DFT results

* β-TiAl$_2$O$_5$ (Cmcm): r2SCAN transverse sound velocity v$_t$ of the polycrystalline aggregate 5.308 km s⁻¹, Debye temperature (elastic) 813.2 K
* ZnKRbTe (F$\bar{4}$3m): PBEsol (remark: doubtful) transverse sound velocity v$_t$ of the polycrystalline aggregate 1.433 km s⁻¹, Debye temperature (elastic) 144.3 K
* Ba$_3$SiS (Imma): r2SCAN transverse sound velocity v$_t$ of the polycrystalline aggregate 1.654 km s⁻¹, Debye temperature (elastic) 160.8 K
* Nb3TiSi2Sn2 (P-3m1), P-3m1 order with 20% unlike pairs: MACE-MPA-0 (machine-learned potential) transverse sound velocity v$_t$ of the polycrystalline aggregate 3.114 km s⁻¹, Debye temperature (elastic) 387.6 K
* CoUPbBaO$_6$ (P4/nmm): PBEsol transverse sound velocity v$_t$ of the polycrystalline aggregate 2.492 km s⁻¹, Debye temperature (elastic) 340.9 K
* Nb$_2$VCr$_2$N$_5$ (P$\bar{1}$), P$\bar{1}$-type ordering: MACE-MPA-0 (machine-learned potential) transverse sound velocity v$_t$ of the polycrystalline aggregate 3.505 km s⁻¹, Debye temperature (elastic) 551.3 K
* CrZrP (Pnma): PBEsol transverse sound velocity v$_t$ of the polycrystalline aggregate 4.008 km s⁻¹, Debye temperature (elastic) 544.3 K
* WV$_2$ZrN$_2$ (I$\bar{4}$m2): PET-MAD-S 1.6 (machine-learned potential) transverse sound velocity v$_t$ of the polycrystalline aggregate 3.527 km s⁻¹, Debye temperature (elastic) 514.3 K
* CuAg$_2$FrS$_2$ (C2/m): GAM transverse sound velocity v$_t$ of the polycrystalline aggregate 1.076 km s⁻¹, Debye temperature (elastic) 110.3 K
* TaCu3 (Pmmn): PBEsol transverse sound velocity v$_t$ of the polycrystalline aggregate 2.368 km s⁻¹, Debye temperature (elastic) 337.7 K
* Zr$_3$Sr$_2$O$_8$ (C2/m): PBEsol transverse sound velocity v$_t$ of the polycrystalline aggregate 3.148 km s⁻¹, Debye temperature (elastic) 424.2 K
* Cd$_4$SSe$_3$ (Pmm2): PBEsol transverse sound velocity v$_t$ of the polycrystalline aggregate 1.706 km s⁻¹, Debye temperature (elastic) 190.3 K
* NiRu$_2$Ti (P4/mmm), constrained to the WRu$_2$Ni lattice: PBEsol transverse sound velocity v$_t$ of the polycrystalline aggregate 3.241 km s⁻¹, Debye temperature (elastic) 457.1 K
* Co$_4$FeCr$_3$ (P2$_1$/m): MEAM (force field) transverse sound velocity v$_t$ of the polycrystalline aggregate 2.363 km s⁻¹, Debye temperature (elastic) 353.7 K
* ZnBe$_4$Te$_5$ (I$\bar{4}$m2): PBEsol transverse sound velocity v$_t$ of the polycrystalline aggregate 2.614 km s⁻¹, Debye temperature (elastic) 302.5 K
* Na2LuScTe4 (P2/m): PBEsol transverse sound velocity v$_t$ of the polycrystalline aggregate 1.929 km s⁻¹, Debye temperature (elastic) 207.6 K